DFT results

SevenNet-0 (machine-learned potential) run on ordered Ga0.5Sc0.25In0.25N (Pmmm) finished: E_form = -0.43 eV per atom
DFT-LDA run on Al2NP (P3m1), (11-20)-oriented surface, 3.5 Å film finished: ionization potential = 5.77 eV
r2SCAN+rVV10 run on NiTeSe (P3m1), Co-for-Ni substitution (Co_Ni), 1 in 9 finished: mean density of states in a window of roughly ±0.4 eV centred on E_F = 0.431 states/eV per atom
PET-OMat-S (machine-learned potential) run on Pt3In7 (Im-3m), Mg substituting for In (4-fold site), 1 in 28 finished: substitution energy = -0.49 eV
DFT (PBE) run on NbMnGe4, (100) thin film, about 8 Å thick ({001} on the underlying tetragonal axes), with Sn for the outermost Ge finished: average nearest-neighbor distance = 2.678 Å, separation of the outermost nuclei along the surface normal = 7.880 Å, distance from a substituted site to the nearest host atom in the film = 2.969 Å
r2SCAN+rVV10 run on AgInCuSn (Pmn21), (100)-oriented surface, 6.2 Å film finished: work function φ = 4.24 eV
MACE-MPA-0 (machine-learned potential) run on YMn6Sn3SiGe2 (P-6m2) finished: polycrystalline transverse sound velocity = 3.099 km s⁻¹, elastic-constant Debye temperature T_D = 402.7 K
DFT (PBE) run on In3Al3SbP2As3 (P31m), (10-10)-oriented surface, 12.4 Å film (remark: doubtful: it includes the strain energy of another functional's geometry) finished: specific surface energy = 0.52 J/m^2
PET-OMat-S (machine-learned potential) run on α-LiAlO2 (R-3m), (11-20) surface, 7.0 Å film finished: specific surface energy = 2.01 J/m^2
DFT (PBEsol) run on GeSb2STe3, neutral Sb vacancy (site 1 of 2) in a sheet, 28-atom cell finished: separation of the outermost nuclei along the surface normal = 10.29 Å, average outward displacement of the defect's nearest neighbors = -0.013 Å, maximum change in position of a host atom = 0.510 Å
DFT-LDA run on ScBAs2 (Cm) finished: mean density of states in a window of roughly ±0.4 eV centred on E_F = 0.259 states/eV per atom
DFT-LDA run on TaMo3S6Te2 (P-6m2) finished: mean density of states in a window of roughly ±0.4 eV centred on E_F = 0.228 states/eV per atom
SevenNet-0+D3(BJ) (machine-learned potential) run on Sb2STe2 (R3m), two-dimensional (2D) nanosheet, 3 layers finished: cleavage energy = 0.44 J/m^2
DFT (PBE) run on ScTaGe4 (F222), (110)-oriented surface, 4.5 Å film finished: mean density of states in a window of roughly ±0.2 eV centred on E_F = 0.474 states/eV per atom
DFT (PBE) run on ScInGa2O6 (P-3m1), (10-10) surface, 8.6 Å film (remark: doubtful: it includes the strain energy of another functional's geometry) finished: specific surface energy = 0.85 J/m^2
DFT-LDA run on InAl2As2P (P3m1), neutral P-on-As antisite (P_As) (next to 3 Al and 1 In), 54-atom cell, from the pure elements (remark: doubtful: it includes the strain energy of another functional's geometry) finished: ΔE_f = -0.07 eV